crystal; symmetry; case; theory; remark; PAW-sphere p spin population of the atom [electrons]
HfSiO4; I41/amd; Sb on Hf's site, charge -2, spin 1/2, about D2d symmetry, nucleus: O with 1 Si at 1.61 Å, 1 Hf at 2.13 Å and 1 Sb at 2.25 Å, 2.25 Å from the atom with the most spin, mean of 4 alike; HSE; this charge is never the stable one; 0.001
theta-Al2O3; C2/m, monoclinic; magnesium dopant on an aluminum site (Mg_Al), charge +1, spin 1, on the Al site with 6 O at a mean 1.93 Å, about Cs symmetry, nucleus: O with 3 Al at 1.76 to 1.90 Å, 2.95 Å from the atom with the most spin, mean of 2 alike; HSE; -; 0.033
sinoite (Si2N2O); -; boron–fluorine defect pair (B_Si–F_O), charge -1, spin 1/2, about C1 symmetry, nucleus: N with 3 Si at 1.70 to 1.80 Å, 1.8 Å from the atom with the most spin; HSE; this charge is never the stable one; 0.006
monoclinic HfO2; P21/c, monoclinic; strontium–vacancy defect pair (Sr_Hf–V_O), charge -1, spin 1/2, on the O site with 3 Hf at a mean 2.08 Å, about C1 symmetry, nucleus: O with 4 Hf at 2.15 to 2.29 Å, 2.15 Å from the atom with the most spin; HSE; -; 0.010
monoclinic ZrO2; P21/c; Tc on Zr's site, charge 0, spin 3/2, about C1 symmetry, nucleus: O with 1 Tc at 2.12 Å and 3 Zr at 2.16 to 2.29 Å, 2.12 Å from the atom with the most spin; HSE; -; 0.027
rutile SnO2; P42/mnm, tetragonal; cobalt dopant on a tin site (Co_Sn), charge +1, spin 1, about C2v symmetry, nucleus: O with 1 Co at 1.99 Å and 2 Sn at 2.28 Å, 1.99 Å from the atom with the most spin; HSE; the ground state is unsure; 0.693
wurtzite AlN; P63mc; Ti on Al's site, charge -1, spin 1, about C3v symmetry, nucleus: N with 3 Al at 1.84 Å and 1 Ti at 2.22 Å, 2.22 Å from the atom with the most spin; HSE; -; -0.001
rutile GeO2; P42/mnm, tetragonal; zinc dopant on a germanium site (Zn_Ge), charge +1, spin 3/2, about C2h symmetry, nucleus: O with 2 Ge at 1.86 Å and 1 Zn at 1.95 Å, 2.84 Å from the atom with the most spin, mean of 2 alike; HSE; -; 0.135
β-Si3N4; -; palladium dopant on a silicon site (Pd_Si), charge -2, spin 1, about Cs symmetry, nucleus: N with 2 Si at 1.66 Å and 1 Pd at 2.05 Å, 2.05 Å from the atom with the most spin; HSE; -; 0.100
cubic Y2O3; Ia-3, cubic; germanium–zirconium defect pair (Ge_Y–Zr_Y), charge +1, spin 1/2, on the Y site with 6 O at a mean 2.28 Å and the Y site with 6 O at a mean 2.28 Å, about C1 symmetry, nucleus: O with 1 Ge at 1.84 Å and 3 Y at 2.33 to 2.44 Å, 1.84 Å from the atom with the most spin; HSE; this charge is never the stable one; 0.065
monoclinic Ga2O3; -; carbon dopant on an oxygen site (C_O), charge -1, spin 1/2, on the O site with 3 Ga at a mean 1.87 Å, about Cs symmetry, nucleus: O with 3 Ga at 1.84 to 1.96 Å, 2.99 Å from the atom with the most spin; HSE; -; 0.019
alpha-quartz SiO2; P3221, trigonal; boron–lithium defect pair (B_Si–Li_i), charge -1, spin 1/2, about C1 symmetry, nucleus: O with 2 Si at 1.60 to 1.66 Å, 1.66 Å from the atom with the most spin; HSE; this charge is never the stable one; 0.007
rutile TiO2; -; cobalt dopant on a titanium site (Co_Ti), charge +1, spin 1, about C1 symmetry, nucleus: O with 1 Co at 1.81 Å and 2 Ti at 2.21 to 2.23 Å, with the most spin, mean of 2 alike; HSE; this charge is never the stable one; 0.652
wurtzite ZnO; P63mc; Ag on Zn's site next to a vacancy of O, charge 0, spin 1/2, about Cs symmetry, nucleus: O with 4 Zn at 1.94 to 1.99 Å, 3.5 Å from the atom with the most spin, mean of 2 alike; HSE; this charge is never the stable one; 0.022
wurtzite GaN; P63mc, hexagonal; interstitial molybdenum atom (Mo_i), charge +3, spin 3/2, about Cs symmetry, nucleus: N with 4 Ga at 2.02 to 2.07 Å and 1 Mo at 2.19 Å, 2.19 Å from the atom with the most spin, mean of 2 alike; HSE; -; 0.054
periclase (MgO); -; chromium dopant on a magnesium site (Cr_Mg), charge 0, spin 2, about D4h symmetry, nucleus: O with 1 Cr at 2.07 Å and 5 Mg at 2.12 to 2.13 Å, 2.07 Å from the atom with the most spin, mean of 2 alike; HSE; -; 0.005
ZrSiO4; I41/amd; N on O's site next to P on Si's site, charge +1, spin 1/2, about Cs symmetry, nucleus: N with 1 P at 1.63 Å and 2 Zr at 2.26 to 2.33 Å, part of the defect and with the most spin; HSE; -; 0.533
ZrHfO4; Pc, monoclinic; aluminum–tungsten defect pair (Al_Zr–W_Hf), polar orthorhombic phase, Hf and Zr in alternate (001) planes, charge +2, spin 1/2, about C1 symmetry, nucleus: O with 1 Al at 1.93 Å, 1 Hf at 2.28 Å and 1 Zr at 2.53 Å, with the most spin; HSE; -; 0.630